First-principles data

Q: What does r2SCAN+rVV10//rev-vdW-DF2 give for Ni(CH3N(CH2)CH2CH2N(CH3)CH3) adsorbed on Al-terminated Ni2Al3(10-11) (remark: the same calculation in rev-vdW-DF2 missed its lab check)?
A: The formation energy (against Ni(s), CH4(g), NH3(g) and H2(g)) is 4.72 eV.

Task: estimate the r2SCAN+rVV10 result for the band of the rock of NH2 bonded to two Hf (2 modes per cell) at the reacting site before the step N-H* + MoO2Cl2 → N-MoO2Cl* + HCl on aminated monoclinic-phase HfO2(001) surface with 3.8 nm⁻² bridging NH2 plus 3.8 nm⁻² bridging OH (1.1 nm² cell).
Answer: share of the named motion in the band 76 %

Task: estimate the r2SCAN+rVV10 result for planar-constrained hexagonal h-AlN with 8.33% of the cations replaced by Y (clamped to the wurtzite phase's (0001) plane at +2% biaxial strain, one quasi-random Al44Y4N48 cell).
Answer: mean Bader charge of Al 2.52 e, mean Bader charge of Y 1.94 e and mean Bader charge of N -2.47 e

Q: What does r²SCAN give for a single Ni interstitial in borosilicate glass containing four B per 15 Si atoms (charge +2, mean over cells' lowest sites) (remark: this method missed its lab check; the glass is a bond-switching model)?
A: The distance from Ni to its nearest atom is 2.00 Å.